[BLYP] Ir₄CuNi₃ (Amm2) (remark: doubtful: it includes the strain energy of another functional's geometry): ΔE relative to the Fmm2 configuration = -1.265 meV/atom
[DFT-r2SCAN] Cu₂CdGeS₂Te₂ (C2): ΔE relative to the Fmm2 configuration = 16.57 meV/atom